{"compound": "gas-phase reaction [ZnI2]2 → 2 ZnI2", "method": "ωB97M(2)//PBE0-D3(BJ)", "remark": "not checked against measurements", "dissociation enthalpy at 298 K [kJ/mol]": 77.3}
{"compound": "Mo (110), bare", "system": "reaction HCOOH → CHO2* + H* (by C-H scission), surface cell area 1.12 nm², p = 10 Pa", "method": "transition-state theory on r2SCAN+rVV10", "remark": "this method missed its lab check on sticking probabilities", "Arrhenius activation energy of the reaction from the adsorbed state (250 °C) [eV]": 0.30, "log10 of the prefactor of the reaction from the adsorbed state in s⁻¹ (250 °C)": 13.6, "log10 of the rate constant of the reaction from the adsorbed state in s⁻¹ (250 °C)": 10.8, "log10 of the reverse rate constant in s⁻¹ (250 °C)": 4.5, "log10 of the reaction probability per collision (250 °C)": 0.0}
{"compound": "amorphous InGaZnO4 cooled from the melt at 270 K/ps", "system": "Ga atom (bonded to 4 O; 3.52 Å from the defect) at interstitial H (charge -1; as H on metal; nearest metals In at 1.8 Å, In at 2.8 Å, Zn at 3.1 Å, Ga at 3.1 Å and Zn at 3.3 Å)", "method": "HSE06 on r2SCAN geometries", "remark": "such values missed their lab check; a learned potential made the glass; usually not the lowest form at this charge; the sign means little, as η is near 1", "quadrupole coupling C_Q of ⁷¹Ga [MHz]": 16.1}
{"compound": "reactant complex of the gas-phase reaction Ru(C2H5)Cp(CO) + HOSiH2OSiH2OH → RuH(OSiH2OSiH2OH)(C2H5)Cp(CO)", "system": "singlet; second reactant: a molecular model of a pair of neighbouring silanols; surface modeled: silica", "method": "ωB97X-D3(BJ)", "entropy at 298 K and 1 bar relative to the separated reactants [J/(mol K)]": -188.1, "total Hirshfeld charge on the first reactant's atoms [e]": 0.13}
{"compound": "reaction Ni(CH2CHCH2)(Cp)* → Ni(Cp)* + CH2CHCH2* on Al/Ni-terminated NiAl(110) precovered with 12.8 Al per nm²", "system": "surface cell area 0.94 nm²", "method": "rev-vdW-DF2", "remark": "this method missed its lab check on clean surfaces' barriers; DFT didn't follow the whole path; it binds differently on the clean surface; the clean surface's value is doubtful", "energy of the transition state less that on the clean surface, both relative to the gas [eV]": -0.88}
{"compound": "a free-standing (001) film of 6 cation layers cut from polar orthorhombic (Pca21) ZrO2", "system": "polar axis c, with 2 HF taken up on each face per 27 Å² cell, faces named by its polarization as cut", "method": "one-shot HSE06 on r2SCAN+rVV10 orbitals and geometries", "remark": "not checked against measurements; the film left that phase as it relaxed, and what it became depends on the search; rough, as the bare film leaves this phase", "energy change from the bare film (per HF taken up, negative if favorable) [eV]": -2.115}
{"compound": "surface reaction AlH(N(CH3)3)(ads) → AlH(ads) + N(CH3)3(ads) on Ru(0001)", "method": "harmonic transition-state theory on rev-vdW-DF2", "remark": "this method missed its lab check on barriers", "log10 of the forward rate constant in s⁻¹ (200 °C)": 0.8, "log10 of the forward rate constant in s⁻¹ (300 °C)": 3.0, "log10 of the forward rate constant in s⁻¹ (400 °C)": 4.6, "log10 of the backward rate constant in s⁻¹ (300 °C, per site at unit coverages)": 6.9}
{"compound": "reaction [Ru(C3H4N2)(H2O)5]³⁺ ⇌ [Ru(C3H4N2)(OH)(H2O)4]²⁺ + H⁺ in aqueous solution", "system": "ligand, in any protonation state: pyrazole", "method": "PBE0-D3(BJ)/SMD//B3LYP-D4 with 12 explicit outer waters", "remark": "the same calculation in ωB97M-V/SMD missed its lab check; the method's mean absolute error on like measurements is 2.2 log units", "pKa at 25 °C": 1.6}
{"compound": "gaseous CoOCl2", "system": "name: dichlorooxocobalt", "method": "ωB97M-V without VV10//ωB97X-D3(BJ)", "dipole moment [D]": 0.48}
{"compound": "Si(111) with 100% of its topmost atoms present as Si–H (one H each)", "system": "band of the Si-H stretch of SiH bonded to three Si (9 modes per cell), cell area 1.2 nm²", "method": "r2SCAN+rVV10", "harmonic wavenumber (intensity-weighted mean) [cm-1]": 2152, "anharmonic wavenumber (Morse estimate) [cm-1]": 2071, "harmonic wavenumber with D in place of H [cm-1]": 1548}
{"compound": "post-reaction complex of the ligand exchange CoCl2 + AlH3 → CoHCl + AlH2Cl in the gas phase", "system": "spin multiplicity 4", "method": "r2SCAN-D4//ωB97X-D3(BJ)", "remark": "not checked against measurements", "enthalpy at 298 K relative to the separated reactants [kJ/mol]": -159.0}
{"compound": "single W atom on freestanding graphene with a divacancy whose 4 edge carbons each bind a single H", "method": "rev-vdW-DF2 on r2SCAN+rVV10 geometries", "remark": "the same calculation in r2SCAN+rVV10 missed its lab check; a lower state that displaces an atom of the sheet isn't counted", "binding energy (at its deepest site, against the free atom, positive if bound) [eV]": 1.00, "energy relative to an adatom on the pristine sheet (at its deepest site) [eV]": -0.32}
{"compound": "chlorinated monoclinic HfO2(-111), with 9.2 Cl per nm²", "system": "reaction HfBr2* + 2 Cl* → Hf vacancy + HfCl2Br2(g) at a top Hf atom (originally bonded to 4 O and 3 Cl), 1.31 nm² cell", "method": "RPBE//r2SCAN+rVV10", "remark": "not checked against measurements; includes the strain of a crowded layer; may include a rearrangement of the surface", "desorption energy of the etch product [eV]": -0.71}
{"compound": "unsupported 6-cation-layer slab model of the (11-20) surface of α-Al2O3 (corundum, R-3c)", "system": "orientation given for a 4.8 × 4.8 × 13.0 Å bulk cell, uncapped film at its equilibrium in-plane lattice constants, areas referred to the as-cut film", "method": "r2SCAN+rVV10", "remark": "not checked against measurements", "mean cation Bader charge in cation layer 1 (counted from the surface, mean of both faces) [e]": 2.50, "mean cation Bader charge in cation layer 2 (counted from the surface, mean of both faces) [e]": 2.52, "mean cation Bader charge in cation layer 3 (counted from the surface, mean of both faces) [e]": 2.52}
{"compound": "ligand exchange [Ru(H2O)6]²⁺ + C2O4²⁻ ⇄ [Ru(C2O4)(H2O)4]⁰ + 2 H2O in aqueous medium", "system": "ligand, in any protonation state: oxalate", "method": "ωB97M-V/C-PCM//B3LYP-D4 with no outer waters", "remark": "the same calculation in ωB97M-V/SMD missed its lab check", "log10 of the binding constant at 25 °C": 20.9}
{"compound": "bare W(110)", "system": "reaction MoCl5 → MoCl4* + Cl* at a full inhibitor layer of 1-hexyne (bound by BuCCH → C6H9* + ½ H2; 5.4 per nm²), 1.48 nm² cell, gas at 10 Pa", "method": "transition-state theory on rev-vdW-DF2//r2SCAN+rVV10", "remark": "not checked against measurements; an unconfirmed saddle; the top may be a constrained point on the way into the layer; with estimated vibrations", "log10 of the reverse rate constant in s⁻¹ (400 °C)": 7.7}